DFT results

With r2SCAN+rVV10, we obtain for K<sub>2</sub>MgSc<sub>2</sub>S<sub>5</sub> (R3m) an E<sub>compound</sub> − E<sub>competing</sub> phases of 27 meV per atom.